DD-PBE0 on HSE06 geometries gives P_Ge-V_Si in zinc-blende SiGe in F4̄3m (chemically ordered alloy, defect charge -2, total spin 1/2, approximate point group Cs) a total spin-up minus spin-down population of the Ge atoms of 0.59 electrons, a total spin-up minus spin-down population of the P atoms of 0.01 electrons and a total spin-up minus spin-down population of the Si atoms of 0.41 electrons.

r2SCAN+rVV10//rev-vdW-DF2 gives IrF₆(g) + 3 HCHO(g) → Ir(s) + 3 CO(g) + 6 HF(g) (remark: this method missed its lab check, putting depositions too far uphill) a reaction energy (electronic) of -4.52 eV, a Gibbs reaction energy at 200 °C, all gases at 1 bar each of -8.03 eV, a Gibbs reaction energy at 300 °C, all gases at 1 bar each of -8.72 eV and a Gibbs reaction energy at 400 °C, all gases at 1 bar each of -9.43 eV.

HSE06-D3(BJ)//r2SCAN+rVV10 gives the reaction CH3* + H* → CH2* + H2(g) (elimination from an adsorbed fragment; the group's H leaves with the other site's H, and its C atom bonds to that site) at two neighbouring atoms of a step's edge (Si-CH3 and Si-H) on otherwise H-covered 4H-SiC(000-1) with bilayer steps (2.62 nm² cell) (remark: not checked against measurements) an activation energy Ea of 4.02 eV and a ΔE‡_rev (adsorbed products) of 1.27 eV.

r2SCAN gives a Zn atom (bonded to 4 O; 3.65 Å from the defect) at an O vacancy (charge +2; the missing O was bonded to 3 In; nearest metals In at 2.1 Å, In at 2.3 Å, In at 2.9 Å, Zn at 2.9 Å and Zn at 3.1 Å) in amorphous In-Zn oxide (In:Zn = 1:5) (remark: such values missed their lab check; a learned potential made the glass; includes a lasting rearrangement of the glass; the sign means little, as η is near 1) a nuclear quadrupole coupling constant C_Q of ⁶⁷Zn of 22.1 MHz and an asymmetry parameter of the nuclear quadrupole interaction of 0.91.